Simulation summary

DD-PBE0 on HSE06 geometries gives a nearest-neighbor P_C–H_i pair in 4H-carborundum (space group P63mc) (4H polytype, charge +1, spin 1/2, on the hexagonal site of C, about Cs symmetry, nucleus: Si with 3 C at 1.85 to 1.86 Å and 1 P at 2.18 Å, 3.88 Å from the atom with the most spin) (remark: this charge is never the stable one; the isotropic part lacks core polarization) a ²⁹Si isotropic hyperfine coupling constant of -72.8 MHz and an anisotropic HF interaction constant b for ²⁹Si (defined by A∥ = a + 2b) of -17.0 MHz.

PBEsol on HSE06 geometries gives a nearest-neighbor Al_Si–Ga_Si pair in diamond cubic elemental silicon (space group Fd-3m) (charge -1, spin 1/2, about C3v symmetry, nucleus: Si with 4 Si at 2.35 to 2.36 Å, 7.85 Å from the atom with the most spin, mean of 3 alike) (remark: the isotropic part lacks core polarization) a ²⁹Si isotropic hyperfine coupling constant of -4.79 MHz and an anisotropic HF interaction constant b for ²⁹Si (defined by A∥ = a + 2b) of -1.38 MHz.

HSE06 predicts that an As_N center in beta-trisilicon tetranitride (charge +1, spin 1/2, on the N site with 3 Si at a mean 1.73 Å, about C3h symmetry, nucleus: Si with 3 N at 1.70 to 1.71 Å and 1 As at 2.18 Å, 2.18 Å from the atom with the most spin, mean of 3 alike) (remark: this charge is never the stable one; the isotropic part lacks core polarization) has a ²⁹Si isotropic hyperfine coupling constant of 20.5 MHz and an anisotropic HF interaction constant b for ²⁹Si (defined by A∥ = a + 2b) of 1.12 MHz.

HSE06 gives C on N's site next to a vacancy of O in Si2N2O (space group Cmc21) (charge +2, spin 1/2, about C1 symmetry, nucleus: Si with 1 O at 1.61 Å, 2 N at 1.70 to 1.75 Å and 1 C at 1.80 Å, 1.8 Å from the atom with the most spin) (remark: the isotropic part lacks core polarization) a ²⁹Si isotropic hyperfine coupling constant of 34.8 MHz and an anisotropic HF interaction constant b for ²⁹Si (defined by A∥ = a + 2b) of -1.37 MHz.

r2SCAN on HSE06 geometries gives a nearest-neighbor F_O–P_Si pair in quartz (silicon(IV) oxide) (space group P3221) (charge -1, spin 1/2, about C1 symmetry, nucleus: Si with 3 O at 1.67 to 1.71 Å, 1 F at 1.69 Å and 1 P at 2.47 Å, 2.47 Å from the atom with the most spin) (remark: this charge is never the stable one; the isotropic part lacks core polarization) a ²⁹Si isotropic hyperfine coupling constant of -529 MHz and an anisotropic HF interaction constant b for ²⁹Si (defined by A∥ = a + 2b) of -26.0 MHz.

HSE06 predicts that Si on Sn's site in rutile SnO2 (space group P42/mnm) (charge +1, spin 1/2, about C2v symmetry, nucleus: Si with 5 O at 1.74 to 1.82 Å, part of the defect, 2.13 Å from the atom with the most spin) (remark: the isotropic part lacks core polarization) has a ²⁹Si isotropic hyperfine coupling constant of 9.57 MHz and an anisotropic HF interaction constant b for ²⁹Si (defined by A∥ = a + 2b) of -0.38 MHz.

PBEsol on HSE06 geometries gives a vacancy of Si in zinc-blende SiGe (space group F-43m) (an ordered alloy, charge -1, spin 3/2, about Td symmetry, nucleus: Si with 4 Ge at 2.40 to 2.41 Å, 4.76 Å from the atom with the most spin, mean of 12 alike) (remark: the isotropic part lacks core polarization) a ²⁹Si isotropic hyperfine coupling constant of 0.58 MHz and an anisotropic HF interaction constant b for ²⁹Si (defined by A∥ = a + 2b) of -0.16 MHz.